According to LDA, aluminum substituting for arsenic (Al_As) in Sc4GeAsTe2 (P2/m) (1 in 4) (remark: doubtful: it includes the strain energy of another functional's geometry) has a substitution energy of 3.33 eV.
According to r2SCAN, BaCa2Ni3Sn3Ge6 (Fmm2) has a density of states within about 0.4 eV of the Fermi level of 0.374 states/eV per atom and an energy of mixing from BaNiSnGe2 and CaNiSnGe2 in the I4mm structure of 5.758 meV/atom.
At the r2SCAN+SOC level, the (010) surface of HfSb2 (Pnnm) (11.2 Å film) (remark: doubtful: it includes the strain energy of another functional's geometry) shows a surface energy of 0.87 J/m².
According to PBEsol, Sr2SiO4 (P21/m) has a calculated band gap of 4.55 eV.